Simulation summary

At the MN15-L level, Cl(O) (site 1 of 2) in CDA (Fdd2) (1 in 16) (remark: doubtful) shows a calculated maximum bandgap in the neighbourhood of the Fermi energy of 1.742 eV.